Simulation summary

Task: estimate the PBEsol result for TaPbSe2 (space group P-6m2, No. 187).
Answer: electronic density of states near the Fermi level (within about 0.2 eV) 0.434 states/eV per atom and mean carrier speed at the Fermi energy 4.945 10⁵ m/s

Q: What does revPBE give for Y7InO12 (space group Pm) (remark: doubtful: it includes the strain energy of another functional's geometry)?
A: The alloy formation enthalpy from the P21/m parent compounds Y2O3 and In2O3 is 10.86 meV/atom.